DFT results

amorphous SiO2 with 4.1 OH per nm², carrying the product of O-H* + Mo(C6H6)2 → O-Mo(C6H6)(C6H6·H)*, reaction Mo(C6H6)(C6H6·H)* + H2 → Mo(C6H6·H)(H2)* + C6H6 (with further changes of bonds, with the co-reactant's H-H bond parted), surface cell area 1.45 nm² / ωB97M-V//r2SCAN+rVV10 (remark: not checked against measurements; a lower path may exist; from a constrained structure, not a true saddle; one patch of a glass that a learned potential made; the precursor's own reaction is doubtful; the slab has a lower form) / ETS − EIS, with the adsorbed state as initial state (IS) 1.26 eV / apparent activation energy relative to the separated reactants 1.16 eV
amorphous WO3 with an OH density of 4.1 nm⁻², as a model of native W oxide, reaction Ru(dmbd)(CO)3 → Ru(dmbd)(CO)2* + CO (Ru(dmbd)(CO)3 = tricarbonyl(2,3-dimethylbutadiene)ruthenium), surface cell area 1.46 nm² / HSE06-D3(BJ)//r2SCAN+rVV10 (remark: r2SCAN+rVV10 missed its lab check on barriers; a lower path may exist; one patch of a glass that a learned potential made) / ETS − EIS, with the adsorbed state as initial state (IS) 1.53 eV / apparent activation energy relative to the separated reactants 0.82 eV
bare InP(111)A(2×2) slab, reaction Zn(C2H5)2(g) → ZnC2H5* + C2H5* (dissociative adsorption; ZnC2H5 goes to the P atom and C2H5 to the In atom) at two bonded surface atoms (bare In and bare P), 1.80 nm² supercell / RPBE//r2SCAN+rVV10 (remark: r2SCAN+rVV10 missed its lab check on barriers) / surface reaction barrier from the adsorbed reactant, E_act 0.25 eV / TS energy vs. separated reactants 0.64 eV / reverse barrier 1.45 eV / overall kinetic barrier (largest cumulative energy climb between any state and a later one) 0.64 eV
bare wurtzite ZnO(10-10), etch step CH3Cl(g) → CH3 (on 1 O) + Cl (on 2 Zn) (CH3Cl breaking its C-Cl bond), 1.34 nm² cell / HSE06-D3(BJ)//r2SCAN+rVV10 (remark: not checked against measurements) / E(TS) − E(adsorbed reactants) 1.39 eV / ETS (relative to separated reactants) 0.65 eV / reverse barrier 2.24 eV
β-Si3N4(0001) with 6.0 NH2 and 6.0 NH per nm², reaction Ru(dmbd)(CO)3 → Ru(dmbd)(CO)2* + CO (neutral ligand's displacement; dmbd = 2,3-dimethylbutadiene), 1.50 nm² cell / ωB97M-V//r2SCAN+rVV10 (remark: not checked against measurements) / surface reaction barrier from the adsorbed reactant, E_act 1.73 eV / TS energy vs. separated reactants 1.12 eV / Ea,rev (from an intermediate) 1.07 eV / overall barrier height, largest energy difference between any state and a later, higher one, counting desorption 1.73 eV
bare α-Al2O3(0001), reaction MoF6 → MoF5* + F* (dissociative adsorption), 1.37 nm² cell / HSE06-D3(BJ)//r2SCAN+rVV10 (remark: r2SCAN+rVV10 missed its lab check on barriers; a barrierless path may exist; a lower path may exist; the path was followed in a higher electronic state; the saddle covers only part of the step; the saddle may be that of another motion; the surface has already gained unpaired spins) / surface reaction barrier from the adsorbed reactant, E_act 0.87 eV
slab of Ge(111) whose top-layer atoms are each capped with one H, etch step (*Ge)3Ge(OH) + HF(g) → (*Ge)2GeF(OH) + *GeH (HF breaking the Ge-Ge back bond), cell area 1.25 nm² / HSE06-D3(BJ)//r2SCAN+rVV10 (remark: r2SCAN+rVV10 missed its lab check on barriers) / E(TS) − E(adsorbed reactants) 2.34 eV / reverse barrier 1.34 eV
SiC (4H polytype, (0001) surface, one OH on every top Si), etch step (*C)3Si(OH) + HF(g) + H2O(g) → (*C)2SiF(OH) + *CH + H2O(g) (HF breaking the Si-C back bond, with H2O as the proton's relay), cell area 0.98 nm² / RPBE//r2SCAN+rVV10 (remark: r2SCAN+rVV10 missed its lab check on barriers; on the hexagonally stacked one of this polytype's two terraces) / E(TS) − E(adsorbed reactants) 4.16 eV / ETS (relative to separated reactants) 3.85 eV / E(TS) − E(adsorbed products) 1.47 eV
bare TiN(100), reaction Ru(dmbd)(CO)3 → Ru(dmbd)(CO)2* + CO* (Ru(dmbd)(CO)3 = tricarbonyl(2,3-dimethylbutadiene)ruthenium) at a full inhibitor layer of acetylacetone (enol) (bound by Hacac → C5H7O2* + ½ H2; 3.4 per nm²), less one molecule per cell,, 1.78 nm² cell / rev-vdW-DF2//r2SCAN+rVV10 (remark: not checked against measurements; its electronic state is in doubt) / ETS − EIS, with the adsorbed state as initial state (IS) 1.52 eV
a-TiO2 with an OH site density of 4.1 sites/nm², reaction C2H3O2* + H2 → AcOH + H* at a full inhibitor layer of acetic acid (bound by AcOH + OH* → C2H3O2* + H2O; 4.1 per nm²), surface cell area 1.46 nm² / HSE06-D3(BJ)//r2SCAN+rVV10 (remark: r2SCAN+rVV10 missed its lab check on layers' densities and losses; a higher saddle may lie on the way; one patch of a glass that a learned potential made) / ETS − EIS, with the adsorbed state as initial state (IS) 1.64 eV / apparent activation energy relative to the separated reactants 1.55 eV
amorphous HfO2 with 6.7 OH per nm², reaction C3H9Si* + H2O → C3H10OSi + H* at a full inhibitor layer of chlorotrimethylsilane (bound by SiMe3Cl + H* → SiC3H9* + HCl; 2.5 per nm²), 1.19 nm² cell / HSE06-D3(BJ)//r2SCAN+rVV10 (remark: r2SCAN+rVV10 missed its lab check on layers' densities and losses; one patch of a glass that a learned potential made) / ETS − EIS, with the adsorbed state as initial state (IS) 2.09 eV / apparent activation energy relative to the separated reactants 1.20 eV / adsorbed-product state energy with respect to the isolated reactants -0.29 eV / reaction energy including product desorption, relative to the separated reactants 0.58 eV / desorption energy of the gaseous by-product 0.87 eV
Si0.5Ge0.5(100)-(2×1) with one Cl per dimer atom, etch step (*Si)GeCl3 → *SiCl + GeCl2(g) (GeCl2 leaving; once the site has reacted with 2 Cl2), one Ge at the site coordinated before the step to Cl at 2.17, 2.17 and 2.17 Å and Si at 2.52 Å, 1.22 nm² simulation cell / HSE06-D3(BJ)//r2SCAN+rVV10 with a ωB97M-V cluster correction (remark: r2SCAN+rVV10 missed its lab check on barriers; includes the strain of a crowded layer; one random arrangement of the alloy) / Ea from an intermediate 0.15 eV / reverse reaction barrier with the products still adsorbed 1.15 eV / maximum energy climb along the path through desorption, from any state to a later one 0.45 eV
Si(100)-(2×1):F with one F on each dimer atom, etch step F2(g) → F (on a further Si and a further Si) + F (on the site's own Si), with the surface's Si-Si parted (the first reaction of F2 near the Si-Si back bond of (*Si)2SiF2; once the site has reacted with 1 F2), 1.18 nm² supercell / r2SCAN+rVV10 (remark: this method missed its lab check on barriers; another bond may react more easily; the saddle may be that of another motion) / forward activation barrier starting from the adsorbed reactant 0.04 eV / ETS relative to the separated reactants -0.14 eV / reverse barrier 5.89 eV / overall barrier height, max(Ej − Ei) for state j after state i 0.04 eV
hydroxylated m-ZrO2(-111), OH_br density = 4.5 nm⁻² (br = bridging), reaction (O)2Zr(NMe2)2* + H2O → (O)2Zr(NMe2)(OH)* + HNMe2 (co-reactant's ligand exchange; following O-H* + Zr(NMe2)4 → O-Zr(NMe2)3* + HNMe2 and then O-H* + O-Zr(NMe2)3* → (O)2Zr(NMe2)2* + HNMe2; the grafted Zr is bonded to four O of the surface), 1.33 nm² supercell / RPBE//r2SCAN+rVV10 (remark: r2SCAN+rVV10 missed its lab check on barriers; a higher saddle may lie on the way; the saddle covers only a later part of the step) / Ea from the start of the path 0.33 eV / TS energy vs. separated reactants -0.54 eV / Ea,rev (from an intermediate) 0.29 eV / overall barrier height, largest energy difference between any state and a later, higher one, counting desorption 0.65 eV
OH-functionalized amorphous Ta2O5 at 4.7 OH/nm², etch step *Ta + *OH + HF(g) → *Ta-F + H2O(g) (HF turning OH into H2O), at a site with one Ta that starts bonded to O at 1.88, O at 1.93, O at 1.98, O at 2.01, O at 2.02 and O at 2.14 Å, 1.27 nm² cell / rev-vdW-DF2//r2SCAN+rVV10 (remark: not checked against measurements; a higher saddle may lie on the way; one patch of a glass that a learned potential made; the saddle covers only a later part of the step; the surface is metastable, as it has a lower form) / E(TS) − E(adsorbed reactants) 0.39 eV / ETS (relative to separated reactants) -0.48 eV
clean Cu(111) surface, reaction MoCp2H2 → C10H11Mo* + H* (by C-H scission; MoCp2H2 = bis(cyclopentadienyl)dihydridomolybdenum), surface cell area 0.88 nm² / RPBE//r2SCAN+rVV10 (remark: r2SCAN+rVV10 missed its lab check on barriers) / ETS − EIS, with the adsorbed state as initial state (IS) 1.14 eV / apparent activation energy relative to the separated reactants 1.52 eV
H-passivated InN(0001) (2×2) surface with N adatoms, reaction Mg(C5H5)2(g) + H* → MgC5H5* + C5H6(g) (exchange with a surface group; the molecule's C atom bonds to the surface group's H atom, and the rest of the molecule stays on the surface) at a surface N adatom, 1.30 nm² supercell / HSE06-D3(BJ)//r2SCAN+rVV10 (remark: not checked against measurements; a barrierless path may exist; a higher saddle may lie on the way; the saddle covers only a later part of the step) / surface reaction barrier from the adsorbed reactant, E_act 1.63 eV / TS energy vs. separated reactants 0.18 eV / reverse activation barrier measured from the adsorbed final state 0.36 eV / overall barrier height, largest energy difference between any state and a later, higher one, counting desorption 2.06 eV
clean AlN(0001)-2×2 with Al adatoms, reaction N2H4(g) → N2H3* + H* (dissociative adsorption; N2H3 goes to the Al rest atom and H to the Al adatom) at an adatom and the nearest rest atom (bare Al and bare Al), 1.00 nm² cell / ωB97M-V//r2SCAN+rVV10 (remark: r2SCAN+rVV10 missed its lab check on barriers) / surface reaction barrier from the adsorbed reactant, E_act 0.94 eV / TS energy vs. separated reactants -1.13 eV / reverse barrier 1.55 eV
bare W(110), reaction Mo(CO)6 → Mo(CO)6* (between the inhibitors) at a full inhibitor layer of 2,2,6,6-tetramethyl-3,5-heptanedione (enol) (bound by Hthd → C11H19O2* + ½ H2; 1.3 per nm²), 1.48 nm² cell / r2SCAN+rVV10 (remark: not checked against measurements; its electronic state is in doubt; the top may be a constrained point on the way into the layer) / ETS − EIS, with the adsorbed state as initial state (IS) 1.08 eV
organosilicate glass (SiCOH) with two methyl groups to three Si (modelled as Si27C18O45H54), reaction Si-CH3 + CH3OH → Si-OCH3 + CH4 of one molecule with one Si-CH3 bond, at the bond with the lowest transition state found / r2SCAN on r2SCAN+rVV10 geometries (remark: barely checked against measurements; the glass is a bond-switching model; probably about 0.2 eV too low, to judge by coupled cluster on molecules) / barrier height from the molecule's lowest-energy configuration adjacent to the bond 2.00 eV
amorphous MoO3 surface bearing 4.1 OH groups per square nanometer, a model of the native oxide on Mo metal, reaction O-H* + Mo(NMe2)4 → O-Mo(NMe2)3* + HNMe2 (Mo(NMe2)4 = tetrakis(dimethylamido)molybdenum), surface cell area 1.46 nm² / optB88-vdW//r2SCAN+rVV10 (remark: r2SCAN+rVV10 missed its lab check on barriers; a higher saddle may lie on the way; a structure isn't fully relaxed; an unconfirmed saddle; one patch of a glass that a learned potential made) / ETS − EIS, with the adsorbed state as initial state (IS) 0.92 eV / apparent activation energy relative to the separated reactants -2.70 eV